DFT results

- orthorhombic intermetallic Nb2W3 in Fmmm: LAK electronic density of states near the Fermi level (within about 0.2 eV) 0.514 states/eV per atom
- tetragonal ZnPbS2 (zinc lead sulfide) in P4mm: LAK (remark: doubtful) electronic density of states near the Fermi level (within about 0.2 eV) 0.049 states/eV per atom
- orthorhombic Ag5CuSb2 (silver copper antimonide) in Pmm2: PW91 electronic density of states near the Fermi level (within about 0.2 eV) 0.259 states/eV per atom
- orthorhombic WP (tungsten phosphide) in Pnma, on the lattice of FeP: GGA-PBEsol electronic density of states near the Fermi level (within about 0.2 eV) 0.313 states/eV per atom
- CaMgHfGe2 in Cmmm: GGA-PBE electronic density of states near the Fermi level (within about 0.2 eV) 0.290 states/eV per atom, isotropic shear modulus μ (Hill approximation) 50.74 GPa, Hill Young's modulus E_H 122.2 GPa
- orthorhombic intermetallic TiTa in Cmmm, +2.4% uniaxial strain along [100]: rSCAN electronic density of states near the Fermi level (within about 0.2 eV) 1.726 states/eV per atom, mean Fermi speed 3.505 10⁵ m/s
- rhombohedral Ge5Si4Sn in R3m, -2% biaxial strain in the (0001) plane: GGA-PBE electronic density of states near the Fermi level (within about 0.2 eV) 0.091 states/eV per atom, total energy per atom referenced to zero strain 9.061 meV atom⁻¹, half-trace of the in-plane stress tensor (compression negative) -3.182 GPa
- ZrMo2HfSi4 in Pmm2, at 4 GPa: WC electronic density of states near the Fermi level (within about 0.2 eV) 0.398 states/eV per atom
- cubic NaSb (sodium antimonide) in Fm-3m: PBE+D3(BJ) electronic density of states near the Fermi level (within about 0.2 eV) 1.036 states/eV per atom, mean Fermi speed 5.365 10⁵ m/s
- HfZrVTe6 in P3m1: DFT-LDA electronic density of states near the Fermi level (within about 0.2 eV) 0.500 states/eV per atom, spin polarization near E_F 35.57 %, max. atomic spin moment m_s 1.175 μ_B
- rhombohedral GeN2Ti in R-3m, at 15 GPa: GGA-PBE (remark: doubtful) electronic density of states near the Fermi level (within about 0.2 eV) 0.164 states/eV per atom
- Pt5PdGe2Si in Pm: r²SCAN electronic density of states near the Fermi level (within about 0.2 eV) 0.220 states/eV per atom
- orthorhombic HfZr2NbN4 (hafnium zirconium niobium nitride) in Cmmm: GGA-PBE electronic density of states near the Fermi level (within about 0.2 eV) 0.367 states/eV per atom
- tetragonal CGe2SnTa2 in I-4m2: GGA-PBEsol (remark: doubtful) electronic density of states near the Fermi level (within about 0.2 eV) 0.600 states/eV per atom
- rhombohedral C2P3Zr5 in R-3m: WC electronic density of states near the Fermi level (within about 0.2 eV) 0.269 states/eV per atom
- Pd3Ge2 in P-6m2: r²SCAN electronic density of states near the Fermi level (within about 0.2 eV) 0.466 states/eV per atom
- Li2AuSn in F-43m, at 5 GPa: GGA-PBE electronic density of states near the Fermi level (within about 0.2 eV) 0.242 states/eV per atom, mean Fermi speed 10.82 10⁵ m/s
- Mo3Co in Cmmm: GGA-PBE electronic density of states near the Fermi level (within about 0.2 eV) 0.707 states/eV per atom, mean Fermi speed 4.347 10⁵ m/s
- orthorhombic intermetallic TaRuIrCo in Pmmm: DFT-LDA electronic density of states near the Fermi level (within about 0.2 eV) 0.866 states/eV per atom, mean Fermi speed 3.862 10⁵ m/s
- tetragonal ZrVN2 (zirconium vanadium nitride) in P4/mmm: r²SCAN electronic density of states near the Fermi level (within about 0.2 eV) 0.433 states/eV per atom, mean Fermi speed 3.851 10⁵ m/s, spin polarization near E_F 55.63 %, max. atomic spin moment m_s 1.913 μ_B
- monoclinic intermetallic Nb4W3Mo in Pm, -4.5% biaxial strain in the (001) plane: GGA-PBE electronic density of states near the Fermi level (within about 0.2 eV) 0.572 states/eV per atom, total energy per atom referenced to zero strain 70.31 meV atom⁻¹, half-trace of the in-plane stress tensor (compression negative) -15.85 GPa
- TiAl3-type Ni3Ta: GGA-PBE electronic density of states near the Fermi level (within about 0.2 eV) 0.373 states/eV per atom, mean Fermi speed 4.382 10⁵ m/s
- orthorhombic CGeSiSn in Pmm2, at 12 GPa: DFT-LDA electronic density of states near the Fermi level (within about 0.2 eV) 0.237 states/eV per atom, mean Fermi speed 8.892 10⁵ m/s
- In2SbP in P4mm: LDA+SOC (remark: doubtful) electronic density of states near the Fermi level (within about 0.2 eV) 0.216 states/eV per atom
- trigonal BLiTe2 in P3m1: WC electronic density of states near the Fermi level (within about 0.2 eV) 0.336 states/eV per atom, mean Fermi speed 4.012 10⁵ m/s
- cubic intermetallic Mo2Co in Fm-3m, at 4 GPa: GGA-PBEsol electronic density of states near the Fermi level (within about 0.2 eV) 1.261 states/eV per atom
- sederholmite (NiSe), -1% biaxial strain in the (11-20) plane: GGA-PBE electronic density of states near the Fermi level (within about 0.2 eV) 0.602 states/eV per atom
- rhombohedral intermetallic Y4IrCuZn2 in R-3m: r2SCAN+SOC electronic density of states near the Fermi level (within about 0.2 eV) 0.480 states/eV per atom
- hexagonal intermetallic LaAuIn in P-62m, on the lattice of GdAuIn: GGA-PBE electronic density of states near the Fermi level (within about 0.2 eV) 0.410 states/eV per atom
- hexagonal TaP (tantalum phosphide) in P-6m2: r²SCAN electronic density of states near the Fermi level (within about 0.2 eV) 0.142 states/eV per atom, isotropic shear modulus μ (Hill approximation) 132.2 GPa, Hill Young's modulus E_H 328.1 GPa, C11 307.9 GPa, C12 122.7 GPa, C13 159.3 GPa
- tetragonal AlGaAs2 (aluminum gallium arsenide) in P4/mmm: GGA-PBEsol electronic density of states near the Fermi level (within about 0.2 eV) 0.496 states/eV per atom, mean Fermi speed 6.994 10⁵ m/s, isotropic shear modulus μ (Hill approximation) 22.66 GPa, Hill Young's modulus E_H 62.54 GPa, C11 122.3 GPa, C12 91.07 GPa
- tetragonal Ca2FeTaO6 (calcium iron tantalum oxide) in P4/mmm: LAK electronic density of states near the Fermi level (within about 0.2 eV) 0.072 states/eV per atom, spin polarization near E_F -47.73 %